First-principles data

CuAuTe₂ in I4̄2d; r²SCAN+rVV10; resistivity times mean free path along worst axis 14.8 ×10⁻¹⁶ Ω m²
Ba₂RhN in P4/mmm; r²SCAN+rVV10; states at the Fermi level 0.61 per eV per atom